According to BEEF-vdW, on RPBE's structures, the (211) tetragonal CaPd4Si2 surface [No. 136] (slab: large) has a BEEF-vdW oxygen adsorption energy E_ads of -1.40 eV.